HSE06-D3(BJ)//r2SCAN+rVV10 with a CCSD(T) cluster correction gives the etch step (*NH)SiF3 + HF(g) + H2O(g) → *NH2 + H2O(g) + SiF4(g) (HF breaking the last Si-N back bond, with H2O as the proton's relay) on OH-terminated SiO2(101) (α-cristobalite, single silanols, 4.9 OH nm⁻²) (periodic slab with a lateral area of 1.63 nm²) (remark: not checked against measurements; the reference surface relaxed to a lower form) a co-adsorption energy of both molecules before reaction (negative if bound) of -1.06 eV, a reaction energy (from the separated reactants to the separated products) of -0.51 eV and a reaction energy (from the separated reactants to the adsorbed products, before desorption) of -1.19 eV. HSE06-D3(BJ)//r2SCAN+rVV10 with a ωB97M-V cluster correction predicts that the etch step (*N)2(*NH)Si(OH) + HF(g) + NH3(g) → (*N)(*NH)SiF(OH) + *NH + NH3(g) (HF breaking the Si-N back bond (to *N), with NH3 as the proton's relay) on β-Si3N4(0001) with 6.0 × 10¹⁴ OH/cm² and 6.0 × 10¹⁴ NH/cm² (periodic slab with a lateral area of 1.50 nm²) (remark: not checked against measurements; a proton is already shared or passed in the adsorbed state; the surface is metastable, as it has a lower form) has a co-adsorption energy of both molecules before reaction (negative if bound) of -1.34 eV.